Computed values

When SnPO3Cl3 [C2/m, #12] is calculated with r²SCAN, the formation energy from the elements is -1.68 eV/atom.

We ran r²SCAN+U on ZnNiBO4 [Pnma, #62] and found that its formation energy from the elements is -1.82 eV/atom.

When FrNiO2 [Cmce, #64] is calculated with r²SCAN, the formation energy from the elements is -1.21 eV/atom.

When Ba2CoNi4Ge4 [C2/m, #12] is calculated with r²SCAN, the formation energy from the elements is -0.43 eV/atom.